Computed values

According to DFT (r2SCAN), hcp Re [P6$_3$/mmc, no. 194] has a reflectance at 450 nm of 59 %, a reflectance at 550 nm of 54 %, a reflectance at 633 nm of 55 % and a reflectance at 650 nm of 55 %.
According to r2SCAN+rVV10 shifted to the HSE06 gap, C8H7CoNO5 [P-1] has a refractive index at 589 nm in a direction 27° from the b axis of 1.56, an index of refraction at 34° to the a-axis for a wavelength of 589 nm of 1.93 and a n (λ = 589 nm, E at 35° to c) of 1.96.
According to DFT (r2SCAN), Mg4RhGe [C2/c] has a 4d-projected electron count per Rh site in the occupied bands of 9.0, a rhodium 4d band centre (filled states only, Fermi level at zero) of -2.12 eV, a 4s-projected electron count per Ge site in the occupied bands of 1.8, a germanium 4s band centre (filled states only, Fermi level at zero) of -8.58 eV, a 4p-projected electron count per Ge site in the occupied bands of 4.3 and a germanium 4p band centre (filled states only, Fermi level at zero) of -2.57 eV.
At the DFT (r2SCAN) level, VCsP$_2$S$_7$ [C2, no. 5] shows a single-crystal elastic constant C46 of -0.7 GPa.
At the r2SCAN+rVV10 level, Cs2NaAcI6 [Fm-3m] shows an avg. Bader charge (Cs) of 0.88 e, an avg. Bader charge (Na) of 0.86 e, an avg. Bader charge (Ac) of 2.02 e and an avg. Bader charge (I) of -0.77 e.
According to DFT (r2SCAN), SnZn$_4$Au$_3$Ca$_2$ [P$\bar{4}$m2, no. 115] has an enthalpy of formation of -0.5 eV atom⁻¹.
At the DFT (r2SCAN) level, CoMn$_3$Ta$_2$ [R$\bar{3}$m, no. 166] shows a 5d-projected electron count per Ta site in the occupied bands of 4.1, a tantalum 5d band centre (filled states only, Fermi level at zero) of -2.55 eV, a 3d-projected electron count per Mn site in the occupied bands of 5.8, a manganese 3d band centre (filled states only, Fermi level at zero) of -2.32 eV, a 3d-projected electron count per Co site in the occupied bands of 7.8 and a cobalt 3d band centre (filled states only, Fermi level at zero) of -2.62 eV.
According to DFT (r2SCAN), Cr$_2$WV [P4/mmm, no. 123] has a reflectance at 450 nm of 58 %, a reflectance at 550 nm of 60 %, a reflectance at 633 nm of 58 % and a reflectance at 650 nm of 57 %.
According to hybrid DFT (HSE06), OsBiBa$_2$O$_6$ [R$\bar{3}$, no. 148] has a calculated E$_g$ of 2.3 eV.
At the DFT (r2SCAN) level, LiCaMoO4Cl [P21/m] shows a distance to the convex hull of 57 meV per atom, a cohesive energy per atom of 5.27 eV atom⁻¹ and a volumetric mass density of 2.78 g/cm³.
According to DFT (r2SCAN), Cu$_4$Nb$_3$Si$_4$ [Immm, no. 71] has an unscreened plasma frequency of 2.73 eV, an rms Fermi velocity ⟨v_F²⟩^(1/2) of 3.47 ×10⁵ m/s, a ρλ of 24.2 ×10⁻¹⁶ Ω m², a minimum plasma energy ħω_p of 2.11 eV, a maximum plasma energy ħω_p of 3.52 eV and a ρλ product along the best axis of 15.0 ×10⁻¹⁶ Ω m².
At the DFT (r2SCAN) level, Pd$_2$RhSc$_4$ [R$\bar{3}$m, no. 166] shows a rigidity modulus of 42.9 GPa, a tensile modulus of 113 GPa, a Poisson coefficient of 0.31, a volumetric mass density of 6.05 g/cm³, a bulk modulus −V(∂P/∂V) of 101 GPa and an elastic anisotropy (universal index) of 0.68.
At the DFT (r2SCAN) level, Sn$_3$Pd$_2$Ba [C2/m, no. 12] shows a 5p-projected electron count per Ba site in the occupied bands of 6.0, a barium 5p band centre (filled states only, Fermi level at zero) of -13.67 eV, a 4d-projected electron count per Pd site in the occupied bands of 9.4, a palladium 4d band centre (filled states only, Fermi level at zero) of -3.16 eV, a 5s-projected electron count per Sn site in the occupied bands of 1.5 and a tin 5s band centre (filled states only, Fermi level at zero) of -7.30 eV.
At the DFT (r2SCAN) level, Al$_5$Co$_6$Sc [Cmmm, no. 65] shows a single-crystal elastic constant C11 of 323 GPa, a single-crystal elastic constant C12 of 49.0 GPa, a single-crystal elastic constant C13 of 87.9 GPa, a single-crystal elastic constant C22 of 326 GPa, a single-crystal elastic constant C23 of 87.7 GPa and a single-crystal elastic constant C33 of 313 GPa.
According to DFT (r2SCAN), Pd$_3$Zr$_2$Mg [P4/mmm, no. 123] has a size of the Zr NMR quadrupolar coupling C$_Q$ of 4.26 MHz and a highest Zr NQR frequency of 1.28 MHz.
At the DFT (r2SCAN) level, YbPtSi [Pnma] shows a D(E$_F$) of 0.94 per eV per atom.